First-principles data

HfO2, N migration by the interstitial mechanism, polar orthorhombic, charge -3; DFT-r2SCAN (remark: r2SCAN's barrier changed by -0.35 eV from the smaller supercell to the larger, so it may not be converged in the cell's size; this method missed its lab check); energy barrier to migration along [0 0 1]: 1.28 eV
In2O3 (space group Ia-3), Pt migration by the interstitial mechanism, bixbyite, charge +2; DFT-r2SCAN (remark: r2SCAN's barrier changed by +0.32 eV from the smaller supercell to the larger, so it may not be converged in the cell's size); 3D migration barrier: 1.33 eV
SiC, Sb migration by the interstitial mechanism, 4H, charge +3; DFT-r2SCAN (remark: this method missed its lab check); E_mig (within the (0 0 1) plane): 3.79 eV
TiO2, Ag_{i} diffusion, rutile, doubly positive, unpaired electrons: 1; DFT-r2SCAN (remark: The test that the top is a first-order saddle didn't settle; this method missed its lab check); energy barrier to migration along [0 0 1]: 0.44 eV
SnO2 (space group P4_2/mnm), Co_{i} diffusion, rutile, doubly positive, unpaired electrons: 3; DFT-HSE06; migration energy (Em) parallel to [0 0 1]: 0.23 eV
LaAlO3 (space group R-3c), nitrogen–vacancy pair moving on the oxygen sublattice, rhombohedral, singly positive; DFT-HSE06; 3D migration barrier: 1.21 eV; max. ETS over solute jumps: 1.21 eV
Y2O3 (space group Ia-3), Be_{i} diffusion, bixbyite, doubly positive; DFT-HSE06; 3D migration barrier: 2.14 eV
C (space group Fd-3m), Cl_{i} diffusion, diamond-cubic, singly positive; DFT-r2SCAN; 3D migration barrier: 0.71 eV